Crystal, Case, Theory, Remark, Initial-state chemical shift of the Ga 1s binding energy from its mean in the defect-free film [eV], "ΔEB(Ga 1s, initial state) with respect to the same site in the defect-free cell [eV]"
"amorphous mixed oxide of indium, gallium and zinc in the atomic proportions 3:2:1", "Ga atom (bonded to 4 O; 3.70 Å from the defect) at an O vacancy (charge +2; the missing O was bonded to 3 In and 1 Ga; nearest metals In at 2.1 Å, In at 2.5 Å, In at 2.5 Å, Ga at 2.8 Å and Ga at 3.7 Å)", DFT (r2SCAN), "not checked against measurements; a learned potential made the glass; without the cell's charged background, about 0.2 eV higher per unit of positive charge; with the core hole its sign may differ", -0.01, -0.14
amorphous In-Ga-Zn oxide (In:Ga:Zn = 2:2:1), "Ga atom (with a share of the trapped electrons; neighbours O at 1.83, 1.93 and 2.08 Å; nearest metal In at 2.61 Å; 4.43 Å from the defect) at interstitial H (charge -1; as a hydroxyl; nearest metals Ga at 2.3 Å, In at 2.6 Å, In at 2.7 Å, Ga at 2.7 Å and In at 2.9 Å)", DFT (r2SCAN), "not checked against measurements; a learned potential made the glass; the structure isn't a minimum in HSE06; metals trap two of the electrons, and in HSE06 such forms are almost never as stable as charge +1; without the cell's charged background, about 0.2 eV higher per unit of positive charge; with the core hole its sign may differ", 0.09, 0.08
a-InGaZnO4 model prepared by cooling at 270 K/ps, "Ga atom (bonded to 4 O; 3.49 Å from the defect) at interstitial H (charge -1; as a hydroxyl; nearest metals Zn at 2.6 Å, In at 2.6 Å, In at 2.7 Å, Ga at 3.0 Å and In at 3.4 Å)", DFT (r2SCAN), "not checked against measurements; a learned potential made the glass; metals trap two of the electrons, and in HSE06 such forms are almost never as stable as charge +1; without the cell's charged background, about 0.2 eV higher per unit of positive charge; with the core hole its sign may differ", -0.19, -0.10
"amorphous mixed oxide of indium, gallium and zinc in the atomic proportions 1:3:2", "Ga atom (bonded to 4 O; 3.75 Å from the defect) at interstitial H (charge -1; as a hydroxyl; nearest metals Zn at 2.4 Å, In at 2.7 Å, In at 2.8 Å, Ga at 2.8 Å and Ga at 3.0 Å)", DFT (r2SCAN), "not checked against measurements; a learned potential made the glass; it may ionize in a larger cell; metals trap two of the electrons, and in HSE06 such forms are almost never as stable as charge +1; without the cell's charged background, about 0.2 eV higher per unit of positive charge; with the core hole its sign may differ", -0.43, -0.18